At the transition-state theory on rev-vdW-DF2//r2SCAN+rVV10 (no better than guessing on published processes) level, the initial uptake of bis(cyclopentadienyl)dimethylhafnium with no inhibitor on bare Co(0001) as against amorphous SiO2 with 4.1 × 10¹⁴ OH/cm² (precursor at 10 Pa) (remark: this method missed its lab check on sticking probabilities; first steps on ideal surfaces, not a film's selectivity; one patch of a glass that a learned potential made; the slab has a lower form; this approach missed its lab check on selectivity; uptake on Co(0001) may be too high) shows a log10 of the uptake rate on Co(0001) over that on SiO2 (150 °C) of 0.0, a log10 of the uptake rate on Co(0001) over that on SiO2 (250 °C) of 0.1 and a log10 of the uptake rate on Co(0001) over that on SiO2 (350 °C) of 0.4.